First-principles data

BiInRb2I6 (R3, no. 146), P = 3 GPa | PBEsol | lowest optical-branch frequency at the BZ center (negative for an imaginary mode): 16.96 1/cm
GaBa2 (I4/mmm, no. 139) | r2SCAN | lowest optical-branch frequency at the BZ center (negative for an imaginary mode): 58.28 1/cm